Computed values

Q: What does r2SCAN+rVV10 give for Be4AlC2N in No. 156?
A: The magnetic moment per atom is 0.00 μB/atom.

Task: estimate the r2SCAN result for SrMo2O7 in R-3m.
Answer: magnetic moment per atom 0.00 μB/atom